First-principles data

a-Al2O3 slab with 7.2 surface OH per nm², reaction O-H* + MoO2(acac)2 → O-MoO2(acac)* + Hacac (MoO2(acac)2 = bis(acetylacetonato)dioxomolybdenum) at a full inhibitor layer of (dimethylamino)trimethylsilane (bound by SiMe3(NMe2) + H* → SiC3H9* + C2H7N; 2.7 per nm²), less one molecule per cell,, 1.11 nm² cell, gas at 10 Pa / transition-state theory on r²SCAN+rVV10 (remark: not checked against measurements; one patch of a glass that a learned potential made; the slab has a lower form; with estimated vibrations) / log10 of the reverse rate constant in s⁻¹ (250 °C): 2.6 / Arrhenius activation energy of desorption of the gaseous product (250 °C): 0.66 eV / log10 of the prefactor of desorption of the gaseous product in s⁻¹ (250 °C): 17.9 / log10 of the rate constant of desorption of the gaseous product in s⁻¹ (250 °C): 11.6 / log10 of the reaction probability per collision (250 °C): -2.6
a-InGaZnO4 slab with 6.9 surface OH per nm², tetrakis(tert-butoxo)hafnium adsorbed, 2.33 nm² cell, gas at 10 Pa / transition-state theory on optB88-vdW//r²SCAN+rVV10 (remark: not checked against measurements; includes a rearrangement of the surface; one patch of a glass that a learned potential made; the adsorbed molecule has a nearly broken bond; the slab has a lower form) / log10 of the equilibrium fractional coverage by the intact molecule, ignoring reactions (250 °C): 0.0
a-HfO2 slab with 6.7 surface OH per nm², reaction Hf(NMe2)4 → HfC8H24N4(H)* (in which the surface's O-H bond parts, with what it took from the surface in brackets; Hf(NMe2)4 = tetrakis(dimethylamido)hafnium) at a full inhibitor layer of butyl(dimethylamino)dimethylsilane (bound by SiMe2(nBu)(NMe2) + H* → SiC6H15* + C2H7N; 2.5 per nm²), less one molecule per cell,, 1.19 nm² cell, gas at 10 Pa / transition-state theory on optB88-vdW//r²SCAN+rVV10 (remark: not checked against measurements; one patch of a glass that a learned potential made; with estimated vibrations) / log10 of the rate constant of the reaction from the adsorbed state in s⁻¹ (250 °C): 12.3
bare Cu(111), reaction Hf(NMe2)4 → Hf(NMe2)3* + NMe2* (Hf(NMe2)4 = tetrakis(dimethylamido)hafnium) at a full inhibitor layer of butanoic acid (bound by nPrCOOH → C4H7O2* + ½ H2; 6.1 per nm²), less one molecule per cell,, 1.48 nm² cell / optB88-vdW//r²SCAN+rVV10 (remark: not checked against measurements; a higher saddle may lie on the way; a surface atom is drawn up, over an unknown barrier; an unconfirmed saddle; the inhibitors move aside, over an unknown barrier) / transition-state energy (relative to the separated reactants): 2.00 eV / activation barrier (from the adsorbed state): 2.81 eV
TiN (100), bare, reaction [C6H6N]* + Ru(chd)(CO)3 → [C6H6N]Ru(chd)(CO)2* + CO (Ru(chd)(CO)3 = tricarbonyl(1,3-cyclohexadiene)ruthenium) at a full inhibitor layer of aniline (bound by aniline → C6H6N* + ½ H2; 4.5 per nm²), less one molecule per cell,, 1.78 nm² cell / optB88-vdW//r²SCAN+rVV10 (remark: not checked against measurements) / reaction energy (from the separated reactants to the adsorbed products): 0.57 eV
bare Ru(0001), reaction HfCpCl3 → Hf(C5H5)Cl2* + Cl* (HfCpCl3 = trichloro(cyclopentadienyl)hafnium) at a full inhibitor layer of acetylacetone (enol) (bound by Hacac → C5H7O2* + ½ H2; 2.5 per nm²), 1.57 nm² cell, gas at 10 Pa / transition-state theory on rev-vdW-DF2//r²SCAN+rVV10 (remark: not checked against measurements; from a constrained structure, not a true saddle; the inhibitors move aside, over an unknown barrier; the top may be a constrained point on the way into the layer; with estimated vibrations) / log10 of the rate constant of the reaction from the adsorbed state in s⁻¹ (250 °C): 0.7
a-SiO2 slab with 4.1 surface OH per nm², tetrakis(dimethylamido)molybdenum adsorbed on a full inhibitor layer of bis(dimethylamino)dimethylsilane (bound by SiMe2(NMe2)2 + H* → SiC4H12N* + C2H7N; 2.1 per nm²), 1.45 nm² cell / transition-state theory on ωB97M-V//r²SCAN+rVV10 (remark: not checked against measurements; one patch of a glass that a learned potential made; the slab has a lower form; with estimated vibrations) / log10 of the rate constant of molecular desorption in s⁻¹ (150 °C): 10.2 / log10 of the rate constant of molecular desorption in s⁻¹ (250 °C): 11.9 / log10 of the rate constant of molecular desorption in s⁻¹ (350 °C): 12.9
amorphous Si3N4 with 4.3 NH2 and 4.3 NH per nm², reaction N-H* + Hf(NMe2)4 → N-Hf(NMe2)3* + HNMe2 (Hf(NMe2)4 = tetrakis(dimethylamido)hafnium) at a full inhibitor layer of phenol (bound by phenol → C6H5O* + H*; 1.7 per nm²), less one molecule per cell,, 1.16 nm² cell, gas at 10 Pa / transition-state theory on r²SCAN+rVV10 (remark: not checked against measurements; its edge-sharing tetrahedra may be unusually reactive; one patch of a glass that a learned potential made; the slab has a lower form; with estimated vibrations) / log10 of the net rate per site in s⁻¹, ignoring competing reactions (150 °C): 3.3 / log10 of the net rate per site in s⁻¹, ignoring competing reactions (250 °C): 1.6 / log10 of the net rate per site in s⁻¹, ignoring competing reactions (350 °C): 0.4
bare cubic TaN(100), distorted, tricarbonyl(2,3-dimethylbutadiene)ruthenium adsorbed, 1.54 nm² cell / RPBE//r²SCAN+rVV10 (remark: not checked against measurements; a structure isn't fully relaxed; includes a rearrangement of the surface; its electronic state is in doubt; the adsorbed molecule has a nearly broken bond; the ideal slab's distortion is peculiar to this cell) / molecular adsorption energy (negative if bound): -0.73 eV
bare molybdenum(110), MoF6 adsorbed on a full inhibitor layer of butylphosphonic acid (bound by BuPO3H2 → PC4H10O3* + ½ H2; 5.9 per nm²), less one molecule per cell,, 1.54 nm² cell / transition-state theory on r²SCAN+rVV10 (remark: not checked against measurements; each molecule is taken to wait as the bound ion; the adsorbed precursor is ionized, so this holds only at about one per cell; the reference layer relaxed to a lower form; with estimated vibrations) / Arrhenius activation energy of molecular desorption (400 °C): 2.00 eV / log10 of the prefactor of molecular desorption in s⁻¹ (400 °C): 15.3 / log10 of the rate constant of molecular desorption in s⁻¹ (250 °C): -4.0 / log10 of the rate constant of molecular desorption in s⁻¹ (400 °C): 0.3 / log10 of the rate constant of molecular desorption in s⁻¹ (550 °C): 3.1
model Ru native oxide: disordered RuO2 overlayer on Ru(0001), 3.8 OH per nm², reaction O-H* + Ru(tmm)(CO)3 → O-Ru(CO)3(tmm·H)* (Ru(tmm)(CO)3 = tricarbonyl(trimethylenemethane)ruthenium) at a full inhibitor layer of pyridine (bound by pyridine → pyridine*; 1.9 per nm²), less one molecule per cell,, 1.57 nm² cell, gas at 10 Pa / transition-state theory on r²SCAN+rVV10 (remark: not checked against measurements; from a constrained structure, not a true saddle; one patch of a glass that a learned potential made; the true top may be higher; with estimated vibrations) / log10 of the prefactor of the reaction from the adsorbed state in s⁻¹ (250 °C): 13.1
a-TiO2 (4.1 OH/nm²) bearing O-Ru(C6H6)(chd·H)* formed by O-H* + Ru(C6H6)(chd) → O-Ru(C6H6)(chd·H)*, reaction Ru(C6H6)(chd·H)* + H2 → RuH(C6H6)(chd·H)* + H* (with that H on an atom that held the fragment), 1.46 nm² cell, gas at 10 Pa / transition-state theory on r²SCAN+rVV10 (remark: not checked against measurements; a by-product's leaving isn't counted; a lower path may exist; a product has no bond to the surface, and might desorb; one patch of a glass that a learned potential made; other bonds change too; the product can fall back, so it assumes a further step that takes 1 s; with estimated vibrations) / log10 of the net rate per site in s⁻¹, ignoring competing reactions (150 °C): -9.2 / log10 of the net rate per site in s⁻¹, ignoring competing reactions (250 °C): -9.1 / log10 of the net rate per site in s⁻¹, ignoring competing reactions (350 °C): -9.1 / log10 of the net rate per site in s⁻¹, ignoring competing reactions (450 °C): -9.1
clean TiSi2(001) with the C54 structure, reaction MoO2Cl2 → MoO2Cl* + Cl* at a full inhibitor layer of bis(dimethylamino)dimethylsilane (bound by SiMe2(NMe2)2 → SiC4H12N* + C2H6N*; 1.3 per nm²), less one molecule per cell,, 1.57 nm² cell / r²SCAN+rVV10 (remark: not checked against measurements; other bonds change too; the slab has a lower form) / reaction energy (from the separated reactants to the adsorbed products): -6.44 eV
wz-CoO(0001) with 5.7 bridging OH nm⁻², as a model of the native oxide on cobalt, reaction O-H* + Mo(C6H6)2 → O-Mo(C6H6)(C6H6·H)*, 1.40 nm² cell, gas at 10 Pa / transition-state theory on optB88-vdW//r²SCAN+rVV10 (remark: r2SCAN+rVV10 missed its lab check on sticking probabilities; a lower path may exist; a structure isn't fully relaxed; the product can fall back, so it assumes a further step that takes 1 s; this method nearly closes the oxide's gap; with estimated vibrations) / log10 of the net rate per site in s⁻¹, ignoring competing reactions (150 °C): -8.3 / log10 of the net rate per site in s⁻¹, ignoring competing reactions (250 °C): -8.9 / log10 of the net rate per site in s⁻¹, ignoring competing reactions (350 °C): -9.5 / log10 of the net rate per site in s⁻¹, ignoring competing reactions (450 °C): -10.0
bare tungsten(110), reaction [C8H17S]* + HfCl4 → Cl* + [C8H17S]HfCl3 at a full inhibitor layer of 1-octanethiol (bound by OctSH → C8H17S* + ½ H2; 6.1 per nm²), 1.48 nm² cell / r²SCAN+rVV10 (remark: not checked against measurements; the top may be a constrained point on the way into the layer) / transition-state energy (relative to the separated reactants): 4.78 eV
amorphous MoO3 with an OH density of 4.1 nm⁻², as a model of native Mo oxide, reaction Ru(tmm)(CO)3 → Ru(tmm)(CO)2* + CO (Ru(tmm)(CO)3 = tricarbonyl(trimethylenemethane)ruthenium) at a full inhibitor layer of butylphosphonic acid (bound by BuPO3H2 + OH* → PC4H10O3* + H2O; 3.4 per nm²), less one molecule per cell,, 1.46 nm² cell / r²SCAN+rVV10 (remark: not checked against measurements; one patch of a glass that a learned potential made; the reference layer relaxed to a lower form) / reaction energy (from the separated reactants to the adsorbed products): 1.40 eV
GaN(0001) with θ(OH) = 0.75 and θ(H2O) = 0.25 per top-layer Ga atom, reaction O-H* + Ru(tmm)(CO)3 → O-Ru(CO)3(tmm·H)* (Ru(tmm)(CO)3 = tricarbonyl(trimethylenemethane)ruthenium), 1.05 nm² cell / r²SCAN+rVV10 (remark: this method missed its lab check on barriers; other bonds change too; the polar slab has an unscreened field; the slab has a lower form) / activation barrier (from the adsorbed state): 1.30 eV / transition-state energy (relative to the separated reactants): 0.77 eV
(NH2 + H)/Si(100)-(2×1) (1 NH2 and 1 H per dimer, all NH2 on the same side of the row), reaction [C4H9S]* + MoO2Cl2 → Cl* + [C4H9S]MoO2Cl at a full inhibitor layer of butanethiol (bound by BuSH + NH2* → C4H9S* + NH3; 3.4 per nm²), 1.18 nm² cell, gas at 10 Pa / transition-state theory on r²SCAN+rVV10 (remark: not checked against measurements; an unconfirmed saddle; with estimated vibrations) / log10 of the net rate per site in s⁻¹, ignoring competing reactions (250 °C): -11.3 / log10 of the net rate per site in s⁻¹, ignoring competing reactions (400 °C): -9.3 / log10 of the net rate per site in s⁻¹, ignoring competing reactions (550 °C): -8.0
bare cobalt(0001), reaction CoCp(CO)2 → Co(CO)2* + C5H5* (CoCp(CO)2 = dicarbonyl(cyclopentadienyl)cobalt), 0.84 nm² cell, gas at 10 Pa / transition-state theory on optB88-vdW//r²SCAN+rVV10 (remark: r2SCAN+rVV10 missed its lab check on sticking probabilities; a higher saddle may lie on the way; a lower path may exist; a structure isn't fully relaxed; an unconfirmed saddle; other bonds change too; with estimated vibrations) / log10 of the rate constant of the reaction from the adsorbed state in s⁻¹ (250 °C): 9.8